{"compound": "the fcc Cu(111) / 4 atomic planes of fcc Ir(111) / fcc Cu(111) junction", "system": "listed from the bottom up, matched at 13:12:13 surface cells, strained by up to 2.1%, each crystal's close-packed rows turned from the last one's by 16° then 16°, the two leads aligned", "method": "GGA-PBEsol", "remark": "the same calculation in r2SCAN missed its lab check; an idealized interface", "adhesion energy per unit area between the Ir and the upper Cu [J m-2]": 3.50}
{"compound": "hcp-Re(0001)/bcc-Mo(110) interface", "system": "lower crystal first, 15:14 ratio of surface cells, max. strain 0.7%, 11° between close-packed directions of adjacent crystals", "method": "GGA-PBEsol", "remark": "the same calculation in r2SCAN missed its lab check; an idealized interface", "work of adhesion between lower Re and upper Mo [J m-2]": 5.13}
{"compound": "Cu(001)–Rh(001) junction of two fcc metals", "system": "listed from the bottom up, coherent, strained by up to 3.1%, close-packed rows parallel", "method": "r²SCAN", "remark": "this method missed its lab check; an idealized interface", "work of adhesion between lower Cu and upper Rh [J m-2]": 4.24}
{"compound": "Mo-terminated A15 Mo3Al(001) / 7 atomic planes of N-terminated rock-salt TiN(111) / Mo-terminated A15 Mo3Al(001) junction", "system": "bottom layer first, 3, 10 and 3 surface cells matched in that order, strain at most 3.1%, close-packed rows parallel", "method": "GGA-PBEsol", "remark": "the same calculation in r2SCAN missed its lab check; an idealized interface; a lower structure may exist", "work of adhesion between TiN and upper Mo3Al [J m-2]": 4.52}
{"compound": "Al-terminated θ-CuAl2(110) / L12 Al3Sc(111) junction", "system": "layers bottom-up, 4:3 surface cells, max. strain 2.1%, close-packed directions parallel", "method": "r²SCAN", "remark": "this method missed its lab check; an idealized interface", "work of adhesion (W_adh) between the lower CuAl2 slab and the upper Al3Sc slab [J m-2]": 1.95}
{"compound": "hcp Ru(0001) / B20 PtAl(001) junction", "system": "lower crystal first, 15:4 ratio of surface cells, max. strain 1%, 7° between close-packed directions of adjacent crystals", "method": "RPBE", "remark": "the same calculation in r2SCAN missed its lab check; an idealized interface", "work of adhesion of PtAl on Ru [J m-2]": 2.39}
{"compound": "bcc Mo(110) / Lu-terminated CrB-type LuSi(010) junction", "system": "lower crystal first, 9:4 ratio of surface cells, max. strain 1.5%, 19° between close-packed directions of adjacent crystals", "method": "r²SCAN", "remark": "this method missed its lab check; an idealized interface", "work of adhesion of LuSi on Mo [J m-2]": 2.54}
{"compound": "CsCl-type NiAl(110) / Al-terminated θ-CuAl2(110) junction", "system": "layers bottom-up, 7:4 surface cells, max. strain 2.6%, close-packed directions parallel", "method": "r²SCAN", "remark": "this method missed its lab check; an idealized interface; a lower structure may exist", "work of adhesion (W_adh) between the lower NiAl slab and the upper CuAl2 slab [J m-2]": 2.36}
{"compound": "the D022 Al3Nb(112) / 7 atomic planes of N-terminated rock-salt TiN(111) / D022 Al3Nb(112) junction", "system": "listed from the bottom up, matched at 3:10:3 surface cells, strained by up to 3.1%, each crystal's close-packed rows turned from the last one's by 28° then 28°, the two leads aligned", "method": "GGA-PBEsol", "remark": "the same calculation in r2SCAN missed its lab check; an idealized interface; a lower structure may exist", "work of adhesion between TiN and upper Al3Nb [J m-2]": 3.69}
{"compound": "bcc Mo(110) / Al2Mo-terminated R-3c Al5Mo(0001) junction", "system": "layers bottom-up, 15:5 surface cells, max. strain 2.7%, close-packed directions parallel", "method": "r²SCAN", "remark": "this method missed its lab check; an idealized interface", "work of adhesion of Al5Mo on Mo [J m-2]": 4.36}
{"compound": "coincidence interface of Al3Sc(111) with Si-terminated 3C-SiC(111)", "system": "4:13 lattice match, 13.9° rotation, strains of 4.1% and 4.1% in SiC", "method": "r²SCAN+rVV10", "remark": "the same calculation in r2SCAN missed its lab check; an idealized interface; the partner is strained, as a thick film wouldn't be; its electronic or magnetic state is unsure", "W_ad [J m-2]": 2.79}
{"compound": "L12 Al3Sc(111) / 4 atomic planes of hcp Ti(0001) / L12 Al3Sc(111) junction", "system": "layer sequence from the bottom, lattice-matched with 1:4:1 surface cells, maximum strain of 1%, close-packed rows unrotated, leads aligned with each other", "method": "GGA-PBEsol", "remark": "the same calculation in r2SCAN missed its lab check; an idealized interface", "ideal work of adhesion between the titanium layer and the Al3Sc above it [J m-2]": 3.56}
{"compound": "fcc Ir(111) / 7 atomic planes of Ta-terminated WC-type TaN(0001) / fcc Ir(111) junction", "system": "written from the bottom layer up, lattice-matched with 16:13:16 surface cells, strains up to 1.8%, close-packed rows misoriented by 14° at the lower interface and 14° at the upper, upper lead a twin of the lower", "method": "GGA-PBEsol", "remark": "the same calculation in r2SCAN missed its lab check; an idealized interface", "work of adhesion between the TaN and the upper Ir [J m-2]": 6.17}
{"compound": "coincidence interface of tetragonal MoSi2(110) with N-terminated wurtzite AlN(000-1)", "system": "4:9 lattice match, 0.1° rotation, strains of -2.8% and -3.1% in AlN", "method": "r²SCAN", "remark": "this method missed its lab check; an idealized interface; a lower structure may exist", "W_ad [J m-2]": 3.94, "W_sep (each side retains its interfacial atoms) [J m-2]": 4.96}
{"compound": "bcc Mo(110) / Al3-terminated C15 Al2La(111) junction", "system": "layers bottom-up, 12:3 surface cells, max. strain 2.7%, close-packed directions parallel", "method": "GGA-PBEsol", "remark": "the same calculation in r2SCAN missed its lab check; an idealized interface", "work of adhesion of Al2La on Mo [J m-2]": 3.80}
{"compound": "fcc-Al(111)/hcp-Ru(0001)/fcc-Al(111) with a 4-atomic-layer Ru film", "system": "bottom layer first, strain ≤ 3%, close-packed directions parallel, both leads aligned", "method": "GGA-PBEsol", "remark": "the same calculation in r2SCAN missed its lab check; an idealized interface", "adhesion energy per unit area between the Ru and the upper Al [J m-2]": 5.00}